## WCo3Si5 [I-4m2, tetragonal]
DFT (PBEsol) results
enthalpy of formation: -0.5 eV per atom

## Heusler TiCu2Al, +1.2% isotropic strain within the (111) plane
DFT (PBEsol) results
DOS near E_F (about ±0.2 eV): 0.433 states/eV per atom
avg. Fermi velocity v_F: 4.887 10⁵ m/s
strain energy E_s: 3.435 meV atom⁻¹
mean in-plane stress (negative in compression): 3.820 GPa

## Sc2PSb [P63/mmc]
HSE06 hybrid DFT results
lowest optical phonon frequency at Γ (imaginary shown as negative): 79.97 1/cm

## Ti2MoTe6 [C2/m, monoclinic]
PBEsol+DMFT results
largest local d moment surviving at long times in the paramagnet: 0.833 μB
largest instantaneous d-shell magnetic moment: 1.998 μB
QP mass enhancement: 1.462

## C8H8O2Te2 [P-1, triclinic], +1% isotropic strain within the (001) plane
HSE06+D3 results
calculated direct band gap: 1.302 eV

## scheelite CaWO4, +3% isotropic strain within the (100) plane
LMBJ results
remark: doubtful
hole conductivity effective mass (directional harmonic mean): 2.788 m_0

## Cs2RbCrF6 [Fm-3m]
MS-B86bl results
largest single-site spin moment (m_max): 2.868 μB

## ordered Al2Zr0.5Ti0.5O5 [Amm2, orthorhombic]
DFT-LDA results
remark: doubtful: it includes the strain energy of another functional's geometry
enthalpy of formation: -3.5 eV per atom

## NpSb2 [P4/nmm, tetragonal]
HSE06 hybrid DFT results
remark: not the ground state
magnetization M: 1.1 Bohr magnetons per atom

## MgZn5Se2Te4 [P3m1, trigonal]
HSE06 hybrid DFT results
calculated direct band gap: 1.664 eV
hole conductivity effective mass (directional harmonic mean): 0.355 m_0

## Ba2Ca2Sb2Se [I4/mmm, tetragonal]
TASK results
electron band mass: 0.33 m_0

## Pd2Se3 [R-3, rhombohedral]
r2SCAN meta-GGA results
volumetric mass density: 7.144 g/cm³
average nearest-neighbor distance ⟨d_NN⟩: 2.544 Å
a-axis length: 6.497 Å
c: 17.16 Å
average Se-site bond length (4 nearest neighbors): 2.567 Å

## KSbF6 [R-3, rhombohedral]
HSE06 hybrid DFT results
calculated VBM–CBM gap: 7.6 eV

## ordered Cs0.5Rb0.5BrF2 [R-3m, rhombohedral]
DFT (PBEsol) results
remark: without LO-TO splitting
highest phonon wavenumber at q = 0 (without LO–TO splitting): 466 1/cm

## ε-Ag3Sn [Pmmn], +3% shear strain between [010] and [001]
PET-OMAD-S (machine-learned potential) results
strain energy E_s: 0.895 meV atom⁻¹
shear stress component: 0.582 GPa

## PbZn3SSe3 [Pmm2, orthorhombic], uniaxially strained by +1.5% along [010]
DFT (PBEsol) results
remark: doubtful
hole conductivity effective mass (directional harmonic mean): 0.450 m_0

## K2TlPO4 [Imm2, orthorhombic], -1.5% isotropic strain within the (001) plane
HLE17 results
calculated VBM–CBM gap: 4.9 eV

## Rh2RuAl4 [R3m, rhombohedral], -1% isotropic strain within the (0001) plane
HSE06 hybrid DFT results
volume: 14 Å3/atom

## CrCoPt2 [P4/mmm, tetragonal], +1.5% isotropic strain within the (001) plane
MGGAC results
magnetization M: 1.3 Bohr magnetons per atom

## Co8Al [I4/mmm, tetragonal]
PET-OMat-S (machine-learned potential) results
volume: 11 Å3/atom

## Pt6GeSi2 [Cmcm, orthorhombic]
r2SCAN meta-GGA results
volume: 16 Å3/atom

## AuGaBrI3 [P1, triclinic]
DFT-LDA results
electron band mass: 0.31 m_0

## H2Mg2O3 [P-3m1, trigonal]
BEEF-vdW results
G_H: 30.12 GPa
VRH-averaged elastic modulus E: 73.93 GPa
elastic stiffness constant C11: 183.1 GPa
elastic stiffness constant C12: 55.30 GPa
elastic stiffness constant C13: 5.08 GPa

## Hf2Sn3S4Se6 [P3m1], +1.5% biaxial strain in the (0001) plane
B3LYP results
calculated VBM–CBM gap: 1.7 eV

## Ca2PtRhSi2 [P21/m, monoclinic], (001) plane strained biaxially by +1.5%, remaining dimensions unchanged
DFT (PBEsol) results
DOS near E_F (about ±0.4 eV): 0.557 states/eV per atom
strain energy E_s: 4.173 meV atom⁻¹
mean in-plane stress (negative in compression): 2.293 GPa

## Zr4Cu3Ni5Sn4 [P-43m, cubic]
vdW-DF2 results
volume: 17 Å3/atom

## AlS [Pnnm, orthorhombic]
r2SCAN meta-GGA results
bulk modulus K: 39 GPa

## RbClF6 [R-3m, rhombohedral]
DFT-LDA results
calculated VBM–CBM gap: 2.8 eV

## ScBiO3 [Cc, monoclinic], uniaxially strained by +0.75% along [001]
DFT (PBEsol) results
strain energy E_s: 0.357 meV atom⁻¹
applied uniaxial stress (σ > 0 for tension): 1.323 GPa

## Ge3S4Te2 [P3m1, trigonal]
r²SCAN+D3(BJ) results
DOS near E_F (about ±0.2 eV): 0.463 states/eV per atom

## ordered KCd0.5Zn0.5F3 [Fm-3m, cubic]
optB88-vdW results
volume: 15 Å3/atom

## Hf2NiSi3 [Fmmm, orthorhombic]
r2SCAN meta-GGA results
volume: 15 Å3/atom